pristine Ru(0001), reaction Mo(NMe2)4 → C8H23MoN4* + H* (by C-H scission; Mo(NMe2)4 = tetrakis(dimethylamido)molybdenum), simulation cell cross-section 1.01 nm² by rev-vdW-DF2//r2SCAN+rVV10 (remark: r2SCAN+rVV10 missed its lab check on barriers; crowded by its periodic images) => activation barrier relative to the adsorbed state 0.30 eV, energy of the transition state with respect to the separated reactants -3.43 eV
gas-phase dissociation GaH2(SMe)⁻ → GaH(SMe) + H⁻ by ωB97M-V//ωB97X-D3(BJ) (remark: not checked against measurements) => E_diss at 0 K 2.97 eV
gaseous WOI2⁺, doublet, cation of: diiodooxotungsten by ωB97X-D3(BJ) => W–O distance 1.654 Å, r(W-I) (center to ligand) 2.496 Å, I–W–I angle 122 deg, I–W–O angle 113 deg
(100) HfF4, ligand transfer F* + TiCl4 → Cl* + TiFCl3, which hands Cl to a top Hf atom (originally bonded to 6 F), 1.52 nm^2 surface supercell by ωB97M-V//r2SCAN+rVV10 (remark: r2SCAN+rVV10 missed its lab check on barriers; a higher saddle may lie on the way; a lower path may exist; the saddle may be that of another motion) => Ea from the adsorbed state 0.40 eV, ETS − E_separated reactants -0.63 eV, activation energy of the reverse reaction, measured from the adsorbed products 0.08 eV, overall barrier including desorption (largest rise from any state to a later one) 1.01 eV
amorphous Ga-Zn oxide (Ga:Zn = 5:1), H atom (of a hydroxyl; nearest O at 0.964 and 2.08 Å; its O has Ga at 1.88 Å (which has 5 O), Zn at 2.20 Å (5 O)) at interstitial H (charge -1; as a hydroxyl; nearest metals Ga at 2.6 Å, Zn at 2.7 Å, Ga at 3.1 Å, Ga at 3.2 Å and Ga at 3.3 Å) by r2SCAN meta-GGA (remark: such values missed their lab check, which had only other elements; a learned potential made the glass; metals trap two of the electrons, and in HSE06 such forms are almost never as stable as charge +1; includes a lasting rearrangement of the glass) => NQCC C_Q for ²H 0.300 MHz, electric field gradient asymmetry parameter 0.02
reactant complex of the gas-phase abstraction CuCl + SiH3 → Cu + SiH3Cl, S = 1/2 by ωB97X-D3(BJ) => relative entropy at 298 K and 1 bar (vs. separated reactants) -118.8 J/(mol K), r(Cu–Si) for the extra bond linking the two reactants 2.31 Å, Mayer bond order of the additional Cu–Si bond between the two reactants 0.79, Hirshfeld charge of the first reactant fragment 0.01 e, net spin population on the first reactant fragment 0.59
gas-phase reaction NiCp2 + NH3 → NiCp(NH2) + CpH by ωB97M(2)//PBE0-D3(BJ) (remark: not checked against measurements) => enthalpy of reaction at 298 K 149.0 kJ mol⁻¹
ferroelectric orthorhombic zirconium dioxide, Mn atom occupying a Zr lattice site by r2SCAN with HSE06 band edges (remark: a charge may not be stable; less sure for a partly filled d or f shell; the host's gap may be too narrow; this method missed its lab check) => (+/0) donor level above the valence band 0.89 eV, (+/0) donor level below the conduction band 4.61 eV
layered hexagonal (held flat) AlN with Sc on 8.33% of the cation sites, stress-free, one quasi-random Al44Sc4N48 cell by DFT-LDA => unit-cell parameter a 3.311 Å, unit-cell edge c 4.130 Å
the reaction H2O* + Br* → HBr* + OH* on Mo(321) by harmonic transition-state theory on optB88-vdW//rev-vdW-DF2 (remark: the same calculation in rev-vdW-DF2 missed its lab check on barriers) => lg(kf/s⁻¹) at 200 °C, site-normalised, unit coverages 1.2, lg(kf/s⁻¹) at 300 °C, site-normalised, unit coverages 3.1, lg(kf/s⁻¹) at 400 °C, site-normalised, unit coverages 4.4, log10 of the reverse rate coefficient in s⁻¹ per surface site at 300 °C, for unit coverages of the reacting species 11.1
gaseous PO2F, name: fluorodioxophosphorus by binary-encounter-Bethe (BEB) theory on Hartree-Fock orbitals with an ωB97M-V threshold (remark: not checked against measurements) => maximum total electron ionization cross section σ_max 5.71 Å², peak position of the electron-impact ionization cross section 104 eV
L12 VRh3, r2SCAN lattice parameters and atomic positions by DFT (PBEsol) => mean Fermi velocity vF 5.71 ×10⁵ m/s
(100) LiF, top Li atom (originally bonded to 5 F) carrying 1 C2H5 (the surface has 1 F fewer), 1.18 nm^2 surface supercell by r2SCAN+rVV10 => Li Bader charge 0.91 e, total Bader charge on the ligands -0.86 e, Li atom outward displacement 0.05 Å, minimum Li-surface bond length 1.95 Å, CN of Li to the surface (remaining bonds, excluding ligands) 4
gas-phase dissociation TiH2Cl⁺ (rearranged) → TiH2⁺ (rearranged) + Cl by ωB97M-V//ωB97X-D3(BJ) (remark: not checked against measurements; unsure, as CCSD(T) disagrees) => E_diss at 0 K 4.14 eV
an O vacancy in amorphous In-Zn oxide (In:Zn = 1:1), mean over 6 sites with 2 In + 2 Zn around the O site, Fermi level at the conduction band minimum, against ½O2 by HSE06 hybrid DFT (remark: a learned potential made the glass; not checked against measurements) => E_f (q = +2) 2.46 eV
gas-phase reaction SiMe(OMe)3 → SiHMe(OMe)2 + HCHO by CCSD(T)//PBE0-D3(BJ) (remark: not checked against measurements) => enthalpy of reaction at 298 K 203.8 kJ mol⁻¹